monoclinic BaBi₂O₄ (C2/m), zinc interstitial defect; r²SCAN+rVV10, against HSE06's band edges; donor ionization energy: 0.64 eV; deepest defect transition level, from the nearer of the VBM and CBM: 0.64 eV
tetragonal AlInP₂ (P4̄m2), silicon on the phosphorus site; r²SCAN, against HSE06's band edges; donor ionization energy: 2.20 eV; deepest defect transition level, from the nearer of the VBM and CBM: 0.72 eV; acceptor level position above Ev: 0.72 eV; classical carrier capture barrier ΔEb: 1.84 eV; acceptor PL peak energy: 1.32 eV
olivine-type GeMg₂S₄, phosphorus on the sulfur site; r²SCAN, against HSE06's band edges; donor ionization energy: 2.01 eV; acceptor level position above Ev: 1.82 eV; deepest defect transition level, from the nearer of the VBM and CBM: 1.68 eV
tetragonal As₄CdGe₂Mg (I4̄), chlorine interstitial defect; r²SCAN+rVV10, against HSE06's band edges; donor ionization energy: 0.31 eV; acceptor level position above Ev: 1.01 eV; deepest defect transition level, from the nearer of the VBM and CBM: 0.31 eV
LiNbO3-type zinc metatitanate (R3c), copper on the zinc site; r²SCAN, against HSE06's band edges; donor ionization energy: 2.87 eV; acceptor level position above Ev: 2.67 eV; deepest defect transition level, from the nearer of the VBM and CBM: 1.90 eV
CdZnS2 (P-4m2), Tl on Cd's site; r²SCAN, against HSE06's band edges; donor ionization energy: 0.94 eV; deepest defect transition level, from the nearer of the VBM and CBM: 0.94 eV
gamma-Ca2SiO4 (Pnma), interstitial H; r²SCAN, against HSE06's band edges; donor ionization energy: 2.20 eV; acceptor level position above Ev: 3.73 eV; deepest defect transition level, from the nearer of the VBM and CBM: 2.20 eV; defect formation energy of the +1 hydrogen interstitial at the valence band edge with respect to gaseous H₂: -1.81 eV
tetragonal O₂₅Ta₉V (I4̄), rhodium on the vanadium site; r²SCAN, against HSE06's band edges; donor ionization energy: 2.26 eV; acceptor level position above Ev: 2.01 eV; deepest defect transition level, from the nearer of the VBM and CBM: 2.01 eV
ZnBeSi2N4 (I-4), interstitial Ni; r²SCAN, against HSE06's band edges; donor ionization energy: 1.14 eV; deepest defect transition level, from the nearer of the VBM and CBM: 2.12 eV
rhombohedral NiSi₆₄ (R3̄m), thallium on the nickel site; a hydrogen-like model (on r²SCAN's band mass) (remark: a hydrogen-like estimate); donor ionization energy: 0.05 eV; deepest defect transition level, from the nearer of the VBM and CBM: 0.05 eV
tetragonal CdSb₂ (I4₁22), nitrogen interstitial defect; a hydrogen-like model (on r²SCAN+rVV10's band mass) (remark: a hydrogen-like estimate); donor ionization energy: 0.00 eV
beta-cadmium diphosphide (P4₃2₁2), silicon on the phosphorus site; r²SCAN, against HSE06's band edges; donor ionization energy: 1.87 eV; deepest defect transition level, from the nearer of the VBM and CBM: 0.73 eV; acceptor level position above Ev: 0.73 eV; classical carrier capture barrier ΔEb: 2.52 eV; acceptor PL peak energy: 1.25 eV
SiB3 (Imma), Pd on B's site; r²SCAN, against HSE06's band edges; donor ionization energy: 0.93 eV; acceptor level position above Ev: 1.60 eV; deepest defect transition level, from the nearer of the VBM and CBM: 0.93 eV
orthorhombic BrKO₂S (Pmmn), aluminum on the sulfur site; r²SCAN+rVV10, against HSE06's band edges; donor ionization energy: 1.74 eV
barium tetragermanate-type BaO₉Si₄ (P321), silver interstitial defect; r²SCAN, against HSE06's band edges; donor ionization energy: 1.22 eV; acceptor level position above Ev: 5.23 eV; deepest defect transition level, from the nearer of the VBM and CBM: 1.22 eV
tetragonal Pb₃O₄ (trilead tetraoxide) (P4₂/mbc), zinc interstitial defect; r²SCAN, against HSE06's band edges; donor ionization energy: 0.57 eV; deepest defect transition level, from the nearer of the VBM and CBM: 0.57 eV
trigonal Ca₂O₃Sr (P3̄m1), chlorine interstitial defect; r²SCAN, against HSE06's band edges; donor ionization energy: 3.86 eV; acceptor level position above Ev: 3.89 eV; deepest defect transition level, from the nearer of the VBM and CBM: 1.14 eV
cubic GeIn₄Se₄ (Pa3̄), beryllium interstitial defect; r²SCAN, against HSE06's band edges; donor ionization energy: 0.05 eV; deepest defect transition level, from the nearer of the VBM and CBM: 0.05 eV
monoclinic S₄Sn₃ (C2/m), sodium interstitial defect; a hydrogen-like model (on r²SCAN+rVV10's band mass) (remark: a hydrogen-like estimate); donor ionization energy: 0.00 eV; deepest defect transition level, from the nearer of the VBM and CBM: 0.00 eV
cubic GaIn₇P₈ (F4̄3m), copper interstitial defect; a hydrogen-like model (on r²SCAN+rVV10's band mass) (remark: a hydrogen-like estimate); donor ionization energy: 0.01 eV; deepest defect transition level, from the nearer of the VBM and CBM: 0.01 eV
Zn8Se7S (F-43m), Bi on S's site; r²SCAN, against HSE06's band edges; donor ionization energy: 1.74 eV; acceptor level position above Ev: 1.27 eV; deepest defect transition level, from the nearer of the VBM and CBM: 1.19 eV
wurtzite beryllium monoxide, fluorine interstitial defect; r²SCAN, against HSE06's band edges; donor ionization energy: 6.34 eV; acceptor level position above Ev: 3.24 eV; deepest defect transition level, from the nearer of the VBM and CBM: 3.24 eV
monoclinic SSiTe (P2₁/c), nickel interstitial defect; r²SCAN+rVV10, against HSE06's band edges; donor ionization energy: 2.18 eV; deepest defect transition level, from the nearer of the VBM and CBM: 0.49 eV
ZrO2 (Pca21), F on O's site; r²SCAN, against HSE06's band edges; donor ionization energy: 0.58 eV; deepest defect transition level, from the nearer of the VBM and CBM: 0.58 eV